silicon [Fd3̄m], Mg on Si's site at the perfect 60° dislocation, Burgers vector 1/2⟨110⟩, line along ⟨110⟩, glide plane (111), core structure: glide set, with a 5/7 ring and its core atoms paired along the line, one defect per 15.4 Å of line | r²SCAN | distance from Mg to its nearest atom (at the core, charge 0): 2.54 Å | Löwdin charge of Mg (at the core, charge 0): 1.44 e | distance of its best site from the core's centre (charge 0): 1.9 Å | excess Voronoi volume of its best site in the clean core (charge 0): -0.3 %